| formula | system | theory | remark | result |
|---|---|---|---|---|
| amorphous Ga-Zn oxide (Ga:Zn = 1:1) | Zn atom (neighbours O at 1.90, 1.91, 2.05 and 2.07 Å; nearest metal Ga at 2.81 Å; 2.26 Å from the defect) at an O vacancy (charge +1; the missing O was bonded to 1 Ga and 2 Zn; nearest metals Ga at 1.6 Å, Zn at 1.8 Å, Zn at 2.3 Å, Ga at 3.1 Å and Ga at 3.5 Å) | HSE06 on r2SCAN geometries | a learned potential made the glass; this form is never the stable one in HSE06 | s-projected atomic spin population (PAW sphere) -0.002 electrons; n_p↑ − n_p↓ within the atomic PAW sphere -0.001 electrons; d-orbital spin population in the atom's PAW sphere 0.006 electrons |
| amorphous In-Ga oxide (In:Ga = 1:5) | O atom (neighbours Ga at 1.86 Å (which has 4 O), Ga at 1.93 Å (5 O), In at 2.04 Å (5 O); 2.59 Å from the defect) at interstitial H (charge 0; as unbonded H; nearest metals Ga at 2.2 Å, Ga at 2.9 Å, Ga at 3.0 Å, Ga at 3.1 Å and Ga at 3.1 Å) | LAK on r2SCAN geometries | a learned potential made the glass; this form is never the stable one in HSE06 | s-projected atomic spin population (PAW sphere) 0.001 electrons; n_p↑ − n_p↓ within the atomic PAW sphere 0.031 electrons |
| amorphous InGaZnO4 | O atom (neighbours Ga at 1.82 Å (which has 4 O), Zn at 1.90 Å (4 O), Zn at 1.92 Å (3 O); 2.51 Å from the defect) at an O vacancy holding two H (charge +1; as two H on metals; the missing O was bonded to 3 In and 1 Zn; nearest metals Zn at 1.7 Å, In at 2.3 Å, In at 2.3 Å, In at 2.5 Å and Zn at 3.0 Å) | r2SCAN | a learned potential made the glass; the structure isn't a minimum in HSE06; this form is never the stable one in HSE06 | s-projected atomic spin population (PAW sphere) 0.003 electrons; n_p↑ − n_p↓ within the atomic PAW sphere 0.051 electrons |
| non-crystalline In–Ga–Zn oxide with [In]:[Ga]:[Zn] = 1:4:1 | Ga atom (neighbours O at 1.81, 1.88, 1.93 and 1.95 Å; H at 2.13 Å; nearest metal Ga at 2.86 Å; 2.13 Å from the defect) at interstitial H (charge 0; as H on metal; nearest metals Zn at 1.7 Å, Ga at 2.1 Å, Ga at 2.6 Å, Ga at 2.7 Å and Ga at 3.1 Å) | HSE06 on r2SCAN geometries | a learned potential made the glass; this form is never the stable one in HSE06 | s-projected atomic spin population (PAW sphere) -0.005 electrons; n_p↑ − n_p↓ within the atomic PAW sphere -0.004 electrons; d-orbital spin population in the atom's PAW sphere 0.007 electrons |
| non-crystalline In–Ga–Zn oxide with [In]:[Ga]:[Zn] = 2:3:1 | O atom (neighbours Ga at 1.87 Å (which has 4 O), In at 2.09 Å (4 O), In at 2.14 Å (5 O); 2.57 Å from the defect) at an O vacancy holding one H (charge 0; as H on metal; the missing O was bonded to 2 In, 1 Ga and 1 Zn; nearest metals In at 1.9 Å, In at 2.0 Å, In at 2.6 Å, In at 2.8 Å and Ga at 3.4 Å) | r2SCAN | a learned potential made the glass; this form is never the stable one in HSE06 | s-projected atomic spin population (PAW sphere) 0.007 electrons; n_p↑ − n_p↓ within the atomic PAW sphere 0.072 electrons |
| amorphous In-Ga-Zn oxide (In:Ga:Zn = 2:1:2) | In atom (neighbours O at 2.05, 2.16, 2.16, 2.18 and 2.39 Å; nearest metal Zn at 3.05 Å; 2.12 Å from the defect) at an O vacancy (charge +1; the missing O was bonded to 2 In and 1 Ga; nearest metals In at 1.7 Å, In at 2.1 Å, Ga at 2.1 Å, Ga at 3.2 Å and Zn at 3.4 Å) | LAK on r2SCAN geometries | a learned potential made the glass; it may ionize in a larger cell; this form is never the stable one in HSE06 | s-projected atomic spin population (PAW sphere) 0.027 electrons; n_p↑ − n_p↓ within the atomic PAW sphere 0.031 electrons; d-orbital spin population in the atom's PAW sphere 0.012 electrons |
| non-crystalline In–Ga–Zn oxide with [In]:[Ga]:[Zn] = 1:1:2 | Zn atom (neighbours O at 1.99, 2.08, 2.13 and 2.23 Å; H at 1.74 Å; nearest metal In at 3.02 Å; 1.74 Å from the defect) at an O vacancy holding one H (charge 0; as H on metal; the missing O was bonded to 1 In and 3 Zn; nearest metals Zn at 1.7 Å, In at 1.9 Å, Zn at 2.1 Å, Zn at 2.6 Å and Zn at 3.5 Å) | HSE06 on r2SCAN geometries | a learned potential made the glass; it may ionize in a larger cell; this form is never the stable one in HSE06 | s-projected atomic spin population (PAW sphere) 0.016 electrons; n_p↑ − n_p↓ within the atomic PAW sphere 0.013 electrons; d-orbital spin population in the atom's PAW sphere 0.004 electrons |
| amorphous Ga-Zn oxide (Ga:Zn = 1:5) | Zn atom (neighbours O at 1.93, 1.93 and 1.99 Å; nearest metal Zn at 2.53 Å; 2.21 Å from the defect) at an O vacancy (charge +1; the missing O was bonded to 5 Zn; nearest metals Zn at 2.2 Å, Zn at 2.2 Å, Zn at 2.3 Å, Zn at 2.4 Å and Zn at 2.7 Å) | r2SCAN | a learned potential made the glass; it may ionize in a larger cell; this form is never the stable one in HSE06 | s-projected atomic spin population (PAW sphere) 0.028 electrons; n_p↑ − n_p↓ within the atomic PAW sphere 0.034 electrons; d-orbital spin population in the atom's PAW sphere 0.018 electrons |
| amorphous ternary oxide containing indium and zinc in a mole ratio of 1 to 3 | In atom (neighbours O at 2.11, 2.14, 2.16, 2.17 and 2.30 Å; nearest metal Zn at 3.02 Å; 2.6 Å from the defect) at an O vacancy (charge +1; the missing O was bonded to 1 In and 3 Zn; nearest metals Zn at 1.9 Å, Zn at 2.0 Å, Zn at 2.4 Å, In at 2.6 Å and Zn at 3.1 Å) | LAK on r2SCAN geometries | a learned potential made the glass; it may ionize in a larger cell; this form is never the stable one in HSE06 | s-projected atomic spin population (PAW sphere) 0.003 electrons; n_p↑ − n_p↓ within the atomic PAW sphere 0.000 electrons; d-orbital spin population in the atom's PAW sphere 0.002 electrons |
| non-crystalline In–Ga–Zn oxide with [In]:[Ga]:[Zn] = 1:3:2 | O atom (neighbours Ga at 1.86 Å (which has 3 O), Zn at 2.00 Å (4 O), Zn at 2.10 Å (5 O), In at 2.19 Å (5 O); 2.54 Å from the defect) at an O vacancy (charge +1; the missing O was bonded to 2 Ga and 1 Zn; nearest metals Ga at 1.8 Å, Ga at 1.8 Å, Zn at 2.1 Å, Ga at 2.9 Å and Zn at 3.5 Å) | r2SCAN | a learned potential made the glass; this form is never the stable one in HSE06 | s-projected atomic spin population (PAW sphere) 0.004 electrons; n_p↑ − n_p↓ within the atomic PAW sphere 0.073 electrons |
| non-crystalline In–Ga–Zn oxide with [In]:[Ga]:[Zn] = 1:3:6 | Zn atom (neighbours O at 1.90 and 1.92 Å; nearest metal Zn at 2.83 Å; 1.67 Å from the defect) with the most spin in its sphere at an O vacancy (charge +1; the missing O was bonded to 1 Ga and 3 Zn; nearest metals Zn at 1.7 Å, Zn at 1.7 Å, Zn at 2.5 Å, Ga at 2.8 Å and Zn at 3.1 Å) | LAK on r2SCAN geometries | a learned potential made the glass; this form is never the stable one in HSE06 | s-projected atomic spin population (PAW sphere) 0.103 electrons; n_p↑ − n_p↓ within the atomic PAW sphere 0.065 electrons; d-orbital spin population in the atom's PAW sphere 0.002 electrons |
| amorphous ternary oxide containing indium and zinc in a mole ratio of 1 to 1 | O atom (neighbours Zn at 1.93 Å (which has 5 O), Zn at 1.94 Å (4 O), In at 2.17 Å (5 O), In at 2.30 Å (4 O); 3.43 Å from the defect) at an O vacancy (charge +1; the missing O was bonded to 2 In and 1 Zn; nearest metals In at 2.0 Å, Zn at 2.1 Å, In at 2.3 Å, In at 3.1 Å and Zn at 3.8 Å) | LAK on r2SCAN geometries | a learned potential made the glass; it may ionize in a larger cell; this form is never the stable one in HSE06 | s-projected atomic spin population (PAW sphere) 0.006 electrons; n_p↑ − n_p↓ within the atomic PAW sphere 0.046 electrons |
| amorphous In-Ga oxide (In:Ga = 1:1) | O atom (neighbours Ga at 1.82 Å (which has 4 O), Ga at 1.90 Å (3 O), In at 2.14 Å (4 O); 2.92 Å from the defect) at an O vacancy (charge +1; the missing O was bonded to 3 Ga; nearest metals Ga at 1.9 Å, Ga at 2.1 Å, Ga at 2.3 Å, Ga at 3.3 Å and In at 3.4 Å) | r2SCAN | a learned potential made the glass; the structure isn't a minimum in HSE06; it may ionize in a larger cell; this form is never the stable one in HSE06 | s-projected atomic spin population (PAW sphere) 0.008 electrons; n_p↑ − n_p↓ within the atomic PAW sphere 0.038 electrons |
| amorphous Ga2O3 | Ga atom (neighbours O at 1.89, 1.89, 1.90, 1.93 and 1.95 Å; nearest metal Ga at 2.84 Å; 5.24 Å from the defect) at interstitial H (charge 0; as a hydroxyl; nearest metals Ga at 2.1 Å, Ga at 2.5 Å, Ga at 2.6 Å, Ga at 3.0 Å and Ga at 3.0 Å) | r2SCAN | a learned potential made the glass; it may ionize in a larger cell; this form is never the stable one in HSE06 | s-projected atomic spin population (PAW sphere) 0.005 electrons; n_p↑ − n_p↓ within the atomic PAW sphere 0.001 electrons; d-orbital spin population in the atom's PAW sphere 0.000 electrons |
| non-crystalline In–Ga–Zn oxide with [In]:[Ga]:[Zn] = 3:1:2 | O atom (neighbours Ga at 1.91 Å (which has 4 O), Zn at 2.05 Å (4 O), Zn at 2.09 Å (4 O), In at 2.22 Å (4 O); 3.13 Å from the defect) at an O vacancy (charge +1; the missing O was bonded to 2 In and 1 Ga; nearest metals Ga at 1.7 Å, In at 2.1 Å, In at 2.4 Å, Ga at 3.4 Å and Zn at 3.5 Å) | HSE06 on r2SCAN geometries | a learned potential made the glass; this form is never the stable one in HSE06 | s-projected atomic spin population (PAW sphere) 0.006 electrons; n_p↑ − n_p↓ within the atomic PAW sphere 0.040 electrons |
| amorphous In-Ga oxide (In:Ga = 3:1) | O atom (neighbours In at 2.08 Å (which has 4 O), In at 2.09 Å (4 O), In at 2.18 Å (6 O); 2.89 Å from the defect) at an O vacancy holding one H (charge 0; as H on metal; the missing O was bonded to 2 In and 1 Ga; nearest metals In at 2.0 Å, In at 2.1 Å, In at 3.4 Å, In at 3.5 Å and In at 3.7 Å) | LAK on r2SCAN geometries | a learned potential made the glass; this form is never the stable one in HSE06 | s-projected atomic spin population (PAW sphere) 0.011 electrons; n_p↑ − n_p↓ within the atomic PAW sphere 0.131 electrons |
| amorphous Ga-Zn oxide (Ga:Zn = 5:1) | Ga atom (neighbours O at 1.86, 1.87, 1.88 and 1.90 Å; nearest metal Ga at 2.90 Å; 2.06 Å from the defect) at an O vacancy (charge +1; the missing O was bonded to 3 Ga; nearest metals Ga at 1.9 Å, Ga at 2.1 Å, Ga at 2.2 Å, Zn at 2.9 Å and Ga at 3.0 Å) | HSE06 on r2SCAN geometries | a learned potential made the glass; it may ionize in a larger cell; this form is never the stable one in HSE06 | s-projected atomic spin population (PAW sphere) 0.012 electrons; n_p↑ − n_p↓ within the atomic PAW sphere 0.010 electrons; d-orbital spin population in the atom's PAW sphere 0.005 electrons |
| amorphous ternary oxide containing indium and zinc in a mole ratio of 2 to 1 | O atom (neighbours In at 2.10 Å (which has 4 O), In at 2.20 Å (6 O), In at 2.21 Å (5 O), In at 2.29 Å (6 O); 3.2 Å from the defect) at an O vacancy (charge +1; the missing O was bonded to 3 In; nearest metals In at 1.9 Å, In at 2.1 Å, In at 2.2 Å, Zn at 3.5 Å and Zn at 3.6 Å) | LAK on r2SCAN geometries | a learned potential made the glass; the structure isn't a minimum in HSE06; it may ionize in a larger cell; this form is never the stable one in HSE06 | s-projected atomic spin population (PAW sphere) 0.006 electrons; n_p↑ − n_p↓ within the atomic PAW sphere 0.051 electrons |
| non-crystalline In–Ga–Zn oxide with [In]:[Ga]:[Zn] = 2:1:1 | O atom (neighbours Zn at 2.07 Å (which has 4 O), In at 2.16 Å (4 O), In at 2.21 Å (6 O), In at 2.24 Å (6 O); 3.97 Å from the defect) at an O vacancy holding one H (charge 0; as H on metal; the missing O was bonded to 3 In and 1 Zn; nearest metals In at 1.8 Å, Zn at 2.1 Å, In at 2.2 Å, In at 2.4 Å and Ga at 3.3 Å) | HSE06 on r2SCAN geometries | a learned potential made the glass; it may ionize in a larger cell; this form is never the stable one in HSE06 | s-projected atomic spin population (PAW sphere) 0.004 electrons; n_p↑ − n_p↓ within the atomic PAW sphere 0.034 electrons |
| amorphous In-Ga-Zn oxide (In:Ga:Zn = 5:1:6) | In atom (neighbours O at 2.04, 2.10, 2.13, 2.15 and 2.28 Å; nearest metal Zn at 2.91 Å; 2.52 Å from the defect) at interstitial H (charge 0; as H on metal; nearest metals Zn at 1.7 Å, In at 2.5 Å, Zn at 3.1 Å, In at 3.1 Å and In at 3.3 Å) | HSE06 on r2SCAN geometries | a learned potential made the glass; the structure isn't a minimum in HSE06; this form is never the stable one in HSE06 | s-projected atomic spin population (PAW sphere) -0.004 electrons; n_p↑ − n_p↓ within the atomic PAW sphere 0.001 electrons; d-orbital spin population in the atom's PAW sphere 0.005 electrons |
| amorphous ternary oxide containing gallium and zinc in a mole ratio of 2 to 1 | Zn atom (neighbours O at 1.93, 1.95 and 2.04 Å; H at 1.92 Å; nearest metal Zn at 2.95 Å; 1.92 Å from the defect) at an O vacancy holding one H (charge 0; as H on metal; the missing O was bonded to 2 Ga and 1 Zn; nearest metals Zn at 1.9 Å, Ga at 2.0 Å, Ga at 2.5 Å, Ga at 2.7 Å and Ga at 3.2 Å) | LAK on r2SCAN geometries | a learned potential made the glass; this form is never the stable one in HSE06 | s-projected atomic spin population (PAW sphere) 0.003 electrons; n_p↑ − n_p↓ within the atomic PAW sphere 0.004 electrons; d-orbital spin population in the atom's PAW sphere 0.006 electrons |
| non-crystalline In–Ga–Zn oxide with [In]:[Ga]:[Zn] = 3:2:1 | In atom (neighbours O at 2.04, 2.06, 2.11, 2.22 and 2.36 Å; nearest metal Ga at 3.17 Å; 2.56 Å from the defect) at an O vacancy (charge +1; the missing O was bonded to 1 In, 1 Ga and 1 Zn; nearest metals Ga at 1.9 Å, Zn at 2.5 Å, In at 2.6 Å, In at 3.1 Å and Ga at 3.4 Å) | HSE06 on r2SCAN geometries | a learned potential made the glass; it may ionize in a larger cell; this form is never the stable one in HSE06 | s-projected atomic spin population (PAW sphere) 0.004 electrons; n_p↑ − n_p↓ within the atomic PAW sphere 0.001 electrons; d-orbital spin population in the atom's PAW sphere 0.000 electrons |